Calculated properties

At the transition-state theory on optB88-vdW//r2SCAN+rVV10 (no better than guessing on published processes) level, the initial uptake of MoCl5 after the inhibitor dichlorodimethylsilane (100 Pa; a layer with a one-molecule gap in each cell wherever it stays) on pristine W(110) compared to a-SiO$_{2}$ with a surface OH density of 4.1 per nm² (precursor partial pressure 10 Pa) (remark: r2SCAN+rVV10 missed its lab check on sticking probabilities; first steps on ideal surfaces, not a film's selectivity; one patch of a glass that a learned potential made; the slab has a lower form; this approach missed its lab check on selectivity; uptake on SiO2 may be too low; uptake on W(110) may be too high) shows a log10 of the W(110)/SiO$_{2}$ uptake rate ratio at 250 °C of 0.0 and a log10 of the W(110)/SiO$_{2}$ uptake rate ratio at 400 °C of 5.6.